YNiGa2 (No. 166) was studied in DFT (LDA), where its average DOS within approximately ±0.2 eV of the Fermi level equals 0.550 states/eV per atom and its mean Fermi velocity ⟨vF⟩ equals 4.488 10⁵ m/s. Within B3PW91, GaBAsSb (I212121) is found to have a theoretical band-gap energy of 1.34 eV. IrAgTe4 (No. 10) (at 1 GPa) was studied in BLYP (remark: without LO-TO splitting), where its highest phonon wavenumber at q = 0 (without LO–TO splitting) equals 176 1/cm. Within DFT (LDA), BaPdLiGa (No. 160) (on the lattice of BaPdCuGa) is found to have an average DOS within approximately ±0.2 eV of the Fermi level of 0.731 states/eV per atom and a mean Fermi velocity ⟨vF⟩ of 3.265 10⁵ m/s. Hf3S5Te (P31m) was studied in vdW-DF-C09, where its average electron effective mass equals 0.47 mₑ. Within vdW-DF-cx, GaAl2P2Sb (I-4m2) (-2.4% uniaxial strain along [001]) is found to have a theoretical smallest direct gap of 0.988 eV. Cs4Li4PoTe3 (No. 107) was studied in DFT-PBEsol, where its lowest optical phonon frequency at Γ (imaginary shown as negative) equals 46.31 1/cm. Within PET-OMat-S (machine-learned potential), Sr2CaIn3Bi6 (No. 12) (+4.5% shear strain between [001] and [010]) is found to have a strain energy per atom of 2.346 meV per atom and a shear component of the stress tensor of 0.527 GPa. MoAl2 (No. 10) was studied in WC, where its average DOS within approximately ±0.2 eV of the Fermi level equals 0.693 states/eV per atom. orthorhombic RuB2 (+0.75% shear strain between [001] and [100]) was studied in PBEsol+DMFT, where its largest long-lived d-shell local moment in the paramagnetic state equals 0.043 μB, its largest equal-time local magnetic moment of any d shell equals 1.503 μB and its quasiparticle mass enhancement equals 1.073. Ge2BiSbTe5 (No. 8) was studied in DFT-r2SCAN (remark: without LO-TO splitting), where its highest phonon wavenumber at q = 0 (without LO–TO splitting) equals 168 1/cm. CaLa2TiO6 (No. 12) was studied in DFT-PBEsol, where its lowest optical phonon frequency at Γ (imaginary shown as negative) equals 37.00 1/cm, its mean clamped-ion dielectric constant equals 5.225 and its isotropically averaged refractive index n(λ → ∞) equals 2.286.